crystal  theory  remark  result
reaction Ti(CH3CH(CH3)O)2* + H* → Ti(CH3CH(CH3)O)* + CH3CH(CH3)OH* on Al-terminated Al3Ti(110)  rev-vdW-DF2  the saddle is only one stage's, and another may be higher; DFT didn't follow the whole path  breaking Ti-O bond distance at the TS 3.16 Å; O-H separation at the saddle point for the nascent bond 0.98 Å; ν_imag of the transition state (magnitude, slab frozen) 70 1/cm; q_Bader(ads) at the TS -0.22 e; ΔE_ZPE‡ for the forward reaction 0.11 eV
reaction Ti(CH3CH(CH3)O)3* → Ti(CH3CH(CH3)O)2* + CH3CH(CH3)O* on Al-terminated γ-TiAl(110)  rev-vdW-DF2  the program warned about an electronic state  breaking Ti-O bond distance at the TS 3.06 Å; ν_imag of the transition state (magnitude, slab frozen) 115 1/cm; q_Bader(ads) at the TS -1.45 e; ΔE_ZPE‡ for the forward reaction -0.03 eV